Task: estimate the PBEsol result for Cu2ZnSnS4 in I-4.
Answer: frequency of the lowest Γ-point optical mode (negative values denote imaginary frequencies) 76.97 cm^-1, lattice thermal conductivity (κ_xx + κ_yy + κ_zz)/3 at room temperature 12.46 W/(m K), lattice contribution to the thermal conductivity normal to the c axis at room temperature 12.47 W/(m K), κ_L,c(300 K) 12.44 W/(m K) and average lattice thermal conductivity of the isotopically pure crystal at room temperature 12.71 W/(m K)
As measured, Cu2ZnSnS4 (I-4) has a thermal conductivity of 4.72 W/(m K) (300 K).

Task: estimate the PBEsol result for BaO3 in Aea2, no. 41 (at 5 GPa) (remark: without LO-TO splitting).
Answer: maximum zone-center phonon frequency (no LO-TO splitting) 935 cm^-1

Task: estimate the MACE-MPA-0 (machine-learned potential) result for Ti2NbSb in P4/mmm.
Answer: compression modulus 137 GPa

Task: estimate the PET-OMAD-S (machine-learned potential) result for AuAsS in Pnma, no. 62 (remark: without LO-TO splitting).
Answer: maximum zone-center phonon frequency (no LO-TO splitting) 347 cm^-1